BaYGaS4 (#11) by r2SCAN+rVV10 (remark: elastically unstable) → C44 19.2 GPa, C55 31.6 GPa, C66 -25.8 GPa, C15 -19.1 GPa, C25 -0.1 GPa, C35 2.1 GPa
niobium gallium carbide (Nb2GaC) (#166) by r²SCAN → C11 315 GPa, C12 96.6 GPa, C13 123 GPa, C33 269 GPa, C44 57.3 GPa, C14 15.5 GPa
HfNbSi2 (#26) by r²SCAN → C11 270 GPa, C12 111 GPa, C13 135 GPa, C22 360 GPa, C23 104 GPa, C33 268 GPa
ZrZn2Sn (P4/mmm) by r²SCAN → C11 192 GPa, C12 74.9 GPa, C13 55.2 GPa, C33 173 GPa, C44 63.4 GPa, C66 65.3 GPa
C12H12BrP (#12) by r2SCAN+rVV10 → C46 1.4 GPa
Hf5AlSn2 (#140) by r²SCAN → C11 233 GPa, C12 97.6 GPa, C13 61.2 GPa, C33 207 GPa, C44 38.4 GPa, C66 77.2 GPa
Y4RhSe3 (Cmmm) by r²SCAN → C11 109 GPa, C12 45.9 GPa, C13 61.8 GPa, C22 123 GPa, C23 35.9 GPa, C33 126 GPa
Sr2YZrAs4 (P2/m) by r2SCAN+rVV10 → C46 21.6 GPa
Bi2ScCrO6 (P21/c) by r2SCAN+U → C46 1.5 GPa
Fe4NiPt3 (C2/m) by r²SCAN → C44 134 GPa, C55 77.2 GPa, C66 106 GPa, C15 -7.4 GPa, C25 -6.8 GPa, C35 26.7 GPa
Ba4Pd3 (#166) by r²SCAN → C11 44.1 GPa, C12 20.9 GPa, C13 24.2 GPa, C33 38.2 GPa, C44 16.6 GPa, C14 7.0 GPa
CaY2F8 (#12) by r²SCAN (remark: elastically unstable) → C46 -6.3 GPa
Na2Zn3F8 (C2/m) by r²SCAN → C46 -1.1 GPa
Ti5Si (#65) by r²SCAN → C44 75.0 GPa, C55 74.4 GPa, C66 77.5 GPa
TaSb3O8 (#7) by r²SCAN → C11 155 GPa, C12 57.1 GPa, C13 41.8 GPa, C22 207 GPa, C23 23.0 GPa, C33 216 GPa
Y2WMoSi2C (#8) by r²SCAN → C44 115 GPa, C55 87.2 GPa, C66 84.0 GPa, C15 34.0 GPa, C25 0.0 GPa, C35 1.9 GPa
MnNi6Sb (#187) by r²SCAN → C11 275 GPa, C12 131 GPa, C13 121 GPa, C33 311 GPa, C44 60.7 GPa
Sc8P3S4 (#12) by r²SCAN → C44 53.8 GPa, C55 53.0 GPa, C66 51.0 GPa, C15 0.7 GPa, C25 1.2 GPa, C35 0.8 GPa
Ta3W2Cr (#65) by r²SCAN → C44 61.3 GPa, C55 74.7 GPa, C66 96.7 GPa
Sc5Cu4Au (#123) by r²SCAN → C11 146 GPa, C12 74.1 GPa, C13 78.0 GPa, C33 145 GPa, C44 53.3 GPa, C66 52.3 GPa
Mo2GaC (#12) by r²SCAN → C46 -2.3 GPa
Sc3Zr2Ni2 (C2/m) by r²SCAN → C11 136 GPa, C12 70.0 GPa, C13 64.0 GPa, C22 136 GPa, C23 48.1 GPa, C33 141 GPa
Ba2Pd2In (#65) by r²SCAN → C11 53.7 GPa, C12 33.7 GPa, C13 34.0 GPa, C22 77.0 GPa, C23 27.3 GPa, C33 62.8 GPa
CsLaNb2O7 (P4/mmm) by r²SCAN → C11 239 GPa, C12 17.0 GPa, C13 48.6 GPa, C33 92.3 GPa, C44 26.8 GPa, C66 61.5 GPa